C11H11BrN2O2S in #2 / r2SCAN+rVV10 / elastic shear modulus: 5.0 GPa / Young's modulus: 13.3 GPa / Poisson coefficient: 0.32 / mass density: 1.74 g/cm3 / bulk modulus of elasticity: 11.3 GPa / A^U: 3.7
ordered Ba0.5Sr1.5Si in #26 / r2SCAN / E(VB) − E(VB−1): 0.16 eV
AlMgYCa in #216 / r2SCAN / D(E_F): 0.41 per eV per atom
SnNb2Ti in #131 / r2SCAN / magnetization M: 0.32 μ_B/atom
GaRh3Ni in #63 / r2SCAN / volume per atom: 13.1 Å3/atom
SnGaCu6 in #187 / r2SCAN / compression modulus: 136 GPa
Nb4Ti2Si3C3 in #15 / r2SCAN / average Bader volume of Ti: 8.9 Å3 / average Bader volume of Nb: 12.9 Å3 / average Bader volume of Si: 19.0 Å3 / average Bader volume of C: 11.7 Å3
CuK5O2Se in #123 / r2SCAN+rVV10 shifted to the HSE06 gap / calculated optical absorption onset relative to E_g: 0.41 eV / direct absorption onset at α = 10 μm⁻¹: 4.15 eV / α_dir(589 nm): 0.00 per μm / η_max of an ideal 0.5 μm thick solar cell (direct transitions only): 2.8 %
Zr5Sn3N in P63/mcm / r2SCAN / Zr 4d projected DOS at the Fermi level (states/eV per Zr atom): 0.78 / Sn 5s projected DOS at the Fermi level (states/eV per Sn atom): 0.005 / Sn 5p projected DOS at the Fermi level (states/eV per Sn atom): 0.11 / N 2p projected DOS at the Fermi level (states/eV per N atom): 0.084
Pu2YF11 in #72 / r2SCAN+U / average partial charge on yttrium by Bader partitioning: 2.46 e / average partial charge on plutonium by Bader partitioning: 2.84 e / average partial charge on fluorine by Bader partitioning: -0.74 e
TaIn2Cl6 in #139 / r2SCAN+rVV10 / magnitude of the Ta spin magnetic moment with spin-orbit coupling: 0.50 Bohr magnetons
CuBiTlCl6 in #5 / r2SCAN+U+rVV10 / d_NN(Cu–Cl): 2.30 Å / d_NN(Bi–Cl): 2.62 Å / d_NN(Tl–Cl): 3.09 Å
C12H12N2O2 in #14 / r2SCAN+rVV10 / calculated energy gap: 3.59 eV
C10H14LiN5O3 in #2 / r2SCAN+rVV10 / hole mass 12° off [111]: 11 m_0 / hole mass 16° off [01−1]: 16 m_0 / hole mass 8° off [1−1−1]: 32 m_0
ZnAuSr in #62 / r2SCAN / ΔE_f: -0.61 eV per atom
HfGeS in P4/nmm / r2SCAN (remark: metallic, and in good metals electrons carry most of the heat) / electronic part of the thermal conductivity at room temperature derived from the electrical resistivity via the W–F law: 34 W/(m K) / bulk-to-shear modulus ratio: 1.49 / v_l: 5.29 km s⁻¹ / shear wave velocity: 3.15 km s⁻¹ / Debye sound velocity v_D: 3.49 km s⁻¹ / Debye temp.: 401 K / theoretical minimum κ_L: 0.96 W/(m K)
Y3Zn3Ga in Imm2 / r2SCAN / elastic shear modulus: 39.0 GPa / Young's modulus: 98.2 GPa / Poisson coefficient: 0.26 / mass density: 5.72 g/cm3 / bulk modulus of elasticity: 66.2 GPa / A^U: 0.89
ScSrSi in #129 / r2SCAN / ΔE_f: -0.57 eV per atom
Bi3Sr2 in #71 / r2SCAN+rVV10 (remark: metallic, and in good metals electrons carry most of the heat) / bulk-to-shear modulus ratio: 2.03 / v_l: 2.93 km s⁻¹ / shear wave velocity: 1.60 km s⁻¹ / Debye sound velocity v_D: 1.78 km s⁻¹ / Debye temp.: 162 K / theoretical minimum κ_L: 0.32 W/(m K)
TiAgB in R3m / r2SCAN / free-carrier plasma energy without interband screening: 2.02 eV / lowest principal unscreened plasma frequency: 1.29 eV / energy of the lowest-lying plasmon: 10.19 eV / quasi-static Q_LSPR (−ε_1/ε_2) at 633 nm: 0.57 / total solar absorptance of an opaque surface: 39 % / visible light transmission (VLT) through a 10 nm film: 35 %
InBa2AsS5 in #36 / r2SCAN+rVV10 / size of the In NMR quadrupolar coupling C_Q: 105 MHz / highest-frequency In NQR line: 17.3 MHz
Heusler SnTiRu2 / r2SCAN / volume per atom: 15.3 Å3/atom
Ni4CaO6 in #63 / HSE06 / calculated energy gap: 0.00 eV
FeBi2CaO6 in #146 / r2SCAN+U / volume per atom: 13.9 Å3/atom
TaMnLa2N5 in #36 / r2SCAN / D(E_F): 0.099 per eV per atom
VErF6 in #225 / r2SCAN+U / volume per atom: 17.0 Å3/atom
Cr4MnRh15 in P4/mmm / r2SCAN / Cr 3d projected DOS at the Fermi level (states/eV per Cr atom): 0.92 / Mn 3d projected DOS at the Fermi level (states/eV per Mn atom): 0.54 / Rh 4d projected DOS at the Fermi level (states/eV per Rh atom): 1.01
Nb3SI4Cl3 in #156 / r2SCAN+rVV10 / E_hull: 1 meV per atom / cohesive energy (E_coh): 4.17 eV per atom / mass density: 5.03 g/cm3 / formation energy with SOC: -1.145 eV per atom
Ba2SbAt in #166 / r2SCAN / non-SOC r2SCAN band gap: 1.32 eV
TlSO2Br in #59 / r2SCAN+rVV10 / principal component of the electric field gradient at the thallium site: 7.75 ×10²¹ V/m² / asymmetry parameter of the electric field gradient at Tl: 0.94 / principal component of the electric field gradient at the sulfur site: -16.9 ×10²¹ V/m² / asymmetry parameter of the electric field gradient at S: 0.52 / size of the S NMR quadrupolar coupling C_Q: 28.3 MHz / highest-frequency S NQR line: 14.8 MHz
BiIn3 in #123 / r2SCAN+rVV10 / volume per atom: 27.7 Å3/atom
Al3Rh2Sr2 in #12 / r2SCAN / compression modulus: 70 GPa